DFT results

formula  space group  system  experimental value  theory  remark  electron band mass [m_e]
Cs2Pb2Cl3Br3  P-4m2  +3% biaxial strain in the (001) plane, other dimensions held  -  DFT-PBE  -  0.28
NaCuCl2  R-3m  -  -  DFT (LDA)  -  0.31
MgZn₂O₃  Cc  uniaxial strain ∥ [001]: -3%  -  optB88-vdW  -  0.25
GeSb₂Se₂Te₂  -  2D sheet  -  DFT-PBEsol  -  0.12
AlB₃N₄  P3m1  under biaxial strain of -2% in the (11-20) plane  -  r2SCAN+D4  -  0.67
Mg₄ZnSe₅  C2/m  -  -  DFT-r2SCAN  -  0.31
MnNiP₂S₆  C2  -  -  rev-vdW-DF2  doubtful: the gap is so narrow that the bands may be inverted  1.10
Ga₅AlP₃As₃  Pmm2  -  -  revPBE  doubtful  0.17
SiO₂  C2/c  uniaxial strain ∥ [001]: +3%  SiO2 (amorphous): electron mass = 0.5 m_e (film, tunnelling effective mass, thermally grown thin oxide, Fowler-Nordheim tunnelling)  DFT-PBE  -  0.56
SnSi₅C₆  P3m1  under biaxial strain of -2.4% in the (0001) plane  -  GFN1-xTB (tight binding)  -  0.90
WMoS₃Se  P3m1  +2% biaxial strain parallel to (0001), zero out-of-plane strain  -  GFN1-xTB (tight binding)  -  0.89
Ba₂OCl₂  Cmmm  -  -  DFT-PBEsol  -  0.59